PBEsol predicts that ScRh3B2 (P6/mmm) (on the lattice of YRh3B2) (remark: doubtful) has a lowest zone-center optical phonon frequency (negative if imaginary) of 25.12 1/cm.
PBEsol predicts that VMoSSe3 (P3m1) (on the lattice of TaMoSSe3) has a theoretical bandgap energy of 0.00 eV.